Simulation summary

DFT (r2SCAN) gives V_O with 2 added F near the a-SiO2/a-InGaZnO4 interface (within non-crystalline InGaZnO4, 3.1 Å from interface no. 2) (remark: one site in one model; not checked against measurements) a binding energy, positive = bound, referenced to 2 separate F interstitial atoms 5.1 Å into the amorphous InGaZnO4, at E_F = E_C(a-InGaZnO4) of 2.85 eV.